DFT results

DFT-r2SCAN predicts that Ce1 Fe3 Rh12 (P4/mmm, #123) has a net moment of 0.00 μB/atom.
DFT-r2SCAN gives Fe3 Ni3 S3 Se5 (Cm, #8) a net moment of 0.01 μB/atom.
DFT-r2SCAN gives Be1 Ni3 Si2 Ti3 (P-62m, #189) a net moment of 0.00 μB/atom.
DFT-r2SCAN predicts that As3 K1 Ni5 (Cmcm, #63) has a net moment of 0.00 μB/atom.
DFT-r2SCAN predicts that Ti9N (P63/mmc) has a net moment of 0.00 μB/atom.
DFT-r2SCAN gives BaCu2SnS4 (Ama2) a net moment of 0.00 μB/atom.
DFT-r2SCAN gives ordered CdSe0.5S0.5 (Pmc21, #26) a net moment of 0.00 μB/atom.
r²SCAN+U predicts that Br2 I1 Mo1 (Cmcm, #63) has a net moment of 0.00 μB/atom.
DFT-r2SCAN predicts that Cs1 Na1 O3 Si1 (Fmmm, #69) has a net moment of 0.00 μB/atom.
r²SCAN+U+rVV10 gives Rb2LiMoCl6 (Fm-3m) a net moment of 0.00 μB/atom.
DFT-r2SCAN gives F6 K1 Mg1 Sc1 (P4mm, #99) a net moment of 0.00 μB/atom.
HSE06+D3 predicts that As2 S1 Se2 (P1, #1) has a net moment of 0.00 μB/atom.
DFT-PBE predicts that Al2 Ba1 Pt3 (P6/mmm, #191) has a net moment of 0.00 μB/atom.
DFT-PBE gives Nb6SiB2 (P-62m) a net moment of 0.00 μB/atom.
DFT-HSE06 gives KAuBi (P63/mmc) a net moment of 0.14 μB/atom.
r²SCAN+U predicts that F2 K1 Mn1 (Pmmm, #47) has a net moment of 0.00 μB/atom.
DFT-r2SCAN gives Cs1 Ir1 Se2 (R-3m, #166) a net moment of 0.00 μB/atom.
DFT-r2SCAN gives Co1 O4 Sr2 (P21, #4) a net moment of 0.00 μB/atom.
DFT-PBE predicts that Ho1 Lu1 Pt1 (P-62m, #189) (remark: 4f moments left out) has a net moment of 0.00 μB/atom.
r²SCAN+U gives B6 Mn2 O11 (P4bm, #100) a net moment of 0.00 μB/atom.
DFT-r2SCAN gives NbON (Pca21) a net moment of 0.00 μB/atom.
r²SCAN+U gives La2AlCrO6 (R-3) a net moment of 0.00 μB/atom.
DFT-PBE predicts that beta-PrZnPO (R-3m, #166) (remark: 4f moments left out) has a net moment of 0.00 μB/atom.
DFT-PBE gives As1 Ge1 Mn2 Ni2 (P-4m2, #115) a net moment of 1.17 μB/atom.
r²SCAN+rVV10 gives Ce1 F6 Mg1 (R-3, #148) a net moment of 0.00 μB/atom.
r²SCAN+rVV10 predicts that Bi2 Mg2 Sr1 (P-3m1, #164) has a net moment of 0.00 μB/atom.
r²SCAN+U predicts that F5 Ni1 Pd1 Rb1 (Amm2, #38) has a net moment of 0.00 μB/atom.
r²SCAN+U gives KNa2Ni3O6 (Cm) a net moment of 0.00 μB/atom.
DFT-r2SCAN gives Ni1 O6 Sr2 Ta1 (R-3, #148) a net moment of 0.00 μB/atom.
HSE06+D3 predicts that TiGeBr6 (R-3) has a net moment of 0.00 μB/atom.
r²SCAN+U gives K5Co2F12 (P-1) (remark: the magnetic order is undecided) a net moment of 0.05 μB/atom.
r²SCAN+U gives Cs1 F6 Fe1 Li2 (Imm2, #44) a net moment of 0.00 μB/atom.